Simulation summary

Task: estimate the LAK result for AlCu3 (P6_3/mmc, hexagonal).
Answer: electronic DOS in a window of about ±0.2 eV centered on the Fermi energy 0.300 states/eV per atom

Q: What does rMS-RPBEl give for ZnPd2Ag (Fm-3m, cubic) (initialized in the I4/mmm phase)?
A: The electronic DOS in a window of about ±0.2 eV centered on the Fermi energy is 0.189 states/eV per atom, the average band velocity magnitude at EF is 9.535 10⁵ m/s and the relative energy vs. the Fm-3m polymorph is -0.04 meV atom⁻¹.

Task: estimate the PBEsol+SOC result for Au2YMg (Amm2, orthorhombic).
Answer: electronic DOS in a window of about ±0.2 eV centered on the Fermi energy 0.514 states/eV per atom and average band velocity magnitude at EF 4.677 10⁵ m/s

Q: What does DFT-PBEsol give for Al3BN2P2 (P3m1, trigonal)?
A: The electronic DOS in a window of about ±0.2 eV centered on the Fermi energy is 0.073 states/eV per atom.

Task: estimate the DFT-PBEsol result for MgPd3Cu2 (P-3m1).
Answer: electronic DOS in a window of about ±0.2 eV centered on the Fermi energy 0.217 states/eV per atom, GH 53.23 GPa, isotropic Young's modulus in the Voigt–Reuss–Hill (VRH) scheme 143.2 GPa, single-crystal elastic constant C11 260.6 GPa, single-crystal elastic constant C12 115.7 GPa and single-crystal elastic constant C13 91.97 GPa

Q: What does DFT (r2SCAN) give for nickel indium sulfide (I-4, tetragonal)?
A: The electronic DOS in a window of about ±0.2 eV centered on the Fermi energy is 0.264 states/eV per atom, the spin polarization near EF is -99.93 % and the maximum local spin moment is 1.298 μB.

Q: What does DFT-PBEsol give for VCoTi2Si2 (R3m, rhombohedral)?
A: The electronic DOS in a window of about ±0.2 eV centered on the Fermi energy is 0.603 states/eV per atom, the spin polarization near EF is -3.95 %, the GH is 75.19 GPa, the isotropic Young's modulus in the Voigt–Reuss–Hill (VRH) scheme is 194.6 GPa, the single-crystal elastic constant C11 is 283.7 GPa and the single-crystal elastic constant C12 is 132.7 GPa.

Task: estimate the hybrid DFT (HSE06) result for Ga2Ni2LaMg (P-3m1, trigonal).
Answer: electronic DOS in a window of about ±0.2 eV centered on the Fermi energy 0.410 states/eV per atom

Q: What does DFT-PBEsol give for AgPAsN (I2_12_12_1, orthorhombic)?
A: The electronic DOS in a window of about ±0.2 eV centered on the Fermi energy is 0.063 states/eV per atom.

Q: What does DFT-PBEsol give for monoclinic niobium ditelluride (+4.5% biaxial strain parallel to (010))?
A: The electronic DOS in a window of about ±0.2 eV centered on the Fermi energy is 0.433 states/eV per atom, the strain energy is 23.93 meV atom⁻¹ and the half-trace of the in-plane stress tensor (compression negative) is 3.295 GPa.

Q: What does optPBE-vdW give for CuCoP (F-43m, cubic) (keeping the CoCuAs lattice)?
A: The electronic DOS in a window of about ±0.2 eV centered on the Fermi energy is 0.922 states/eV per atom, the average band velocity magnitude at EF is 3.970 10⁵ m/s, the spin polarization near EF is -11.26 % and the maximum local spin moment is 0.604 μB.

Q: What does DFT (r2SCAN) give for Cu7Au3 (C2/m, monoclinic) (uniaxial strain ε = +2.4% along [100])?
A: The electronic DOS in a window of about ±0.2 eV centered on the Fermi energy is 0.274 states/eV per atom, the strain energy is 2.837 meV atom⁻¹ and the applied uniaxial stress (σ > 0 for tension) is 2.531 GPa.

Q: What does OFR2 give for Ag3PtNb2 (Pmm2, orthorhombic)?
A: The electronic DOS in a window of about ±0.2 eV centered on the Fermi energy is 0.474 states/eV per atom.

Q: What does DFT (r2SCAN) give for ZrAl3-type InPd3 (I4/mmm, tetragonal) (biaxially strained by +1% in the (001) plane, cell otherwise fixed) (remark: doubtful: the average over energy may be far from the value at the Fermi level itself, and can even change the other way)?
A: The electronic DOS in a window of about ±0.2 eV centered on the Fermi energy is 0.345 states/eV per atom.

Q: What does DFT-PBEsol give for NiW7 (Im-3m, cubic)?
A: The electronic DOS in a window of about ±0.2 eV centered on the Fermi energy is 0.676 states/eV per atom, the GH is 131.4 GPa, the isotropic Young's modulus in the Voigt–Reuss–Hill (VRH) scheme is 345.0 GPa, the single-crystal elastic constant C11 is 439.2 GPa, the single-crystal elastic constant C12 is 241.2 GPa and the single-crystal elastic constant C44 is 158.8 GPa.

Task: estimate the HSE12s+SOC result for MoOs3 (Pmmn).
Answer: electronic DOS in a window of about ±0.2 eV centered on the Fermi energy 0.685 states/eV per atom